Simulation summary

W₂NbVO₁₀ in #99, neutral Va(O) (next to 1 Nb), 28-atom cell | r2SCAN+D3(BJ) (remark: doubtful) | net spin moment of the cell 4 μB
YK₃Cl₆ in #148, F(Cl), 1 in 18 | DFT-HSE06 | substitution energy -1.9 eV
Ga3AlP3Sb in Amm2, neutral Al-on-P antisite (next to 4 Ga), 32-atom cell | DFT-HSE06 | calculated gap between filled and empty levels 0.000 eV
MnFeGe in Pnma, Si substituting for Ge, 12.5% Si | HISS | density of states within about 0.4 eV of the Fermi level 0.297 states/eV per atom | spin polarisation near the Fermi level -1.13 % | net spin moment of the cell 46.36 μB | largest spin moment on one atom 3.795 μB
Mg5Sc3 in Cmmm, Zr substituting for Sc (14-fold site), 1 in 12 | DFT-HSE06 | substitution energy 0.4 eV
(100) V₅Ge surface in #65, 4.1 Å film | SG4 | calculated band gap 0.0 eV
(100) GaIn₄NAs₄ surface in #82, 13.6 Å film | DFT (LDA) | electron affinity 4.4 eV
barium ruthenate (BaRuO₃) in #186, Fe(Ru), 25% Fe | rVV10+U (remark: doubtful: the cells may be in different spin or electronic states, so their differences needn't come from the stated change) | density of states within about 0.4 eV of the Fermi level 0.398 states/eV per atom | spin polarisation near the Fermi level -36.34 % | net spin moment of the cell 5.993 μB | largest spin moment on one atom 2.351 μB
Sn₂Sb₂Se₅ in #164, neutral Se(Sb), 36-atom cell, from the pure elements | DFT-r2SCAN (remark: doubtful: it includes the strain energy of another functional's geometry) | formation energy 1.2 eV
Ta₄CN₃ in #187 | DFT-PBEsol | volume 11 Å³/atom
Mg4Zn4SeTe7 in Pmm2 | BLYP | mean electron effective mass 0.13 m_e
NiRu₂Y₃ in #123, neutral Va(Ru), 24-atom cell | DFT-r2SCAN | density of states within about 0.4 eV of the Fermi level 0.478 states/eV per atom
Pt2In3 in P-3m1, Fe substituting for In (6-fold site), 16.7% Fe | DFT-HSE06 | density of states within about 0.4 eV of the Fermi level 0.254 states/eV per atom | spin polarisation near the Fermi level -5.30 % | net spin moment of the cell 3.494 μB | largest spin moment on one atom 3.532 μB
PdFr₂Se₂ in #71, neutral Seᵢ, 40-atom cell | DFT-HSE06 | largest shift of a host atom 0.868 Å
cotunnite (lead(II) chloride) in #62, (110) surface plane, 5.4 Å film | DFT-PBEsol | mean distance to the nearest neighbour 2.741 Å | distance between the film's outermost nuclei 6.231 Å | shortest distance between two atoms 2.688 Å
(100) InCdCsP₂ surface in #12, 6.8 Å film | r2SCAN+SOC | calculated band gap 1.2 eV